Simulation summary

Calculations on a free-standing (-111) film of 6 cation layers cut from monoclinic (P21/c) ZrO2 (with 2 H2O taken up on each face, doped with 2 La for Zr and 1 O vacancy per 44 Å² cell, dopants in the second cation layer) with PBEsol on r2SCAN+rVV10 geometries (remark: the same calculation in r2SCAN+rVV10 missed its lab check) yield a segregation energy from the film's middle (negative if favorable) of -0.237 eV per La.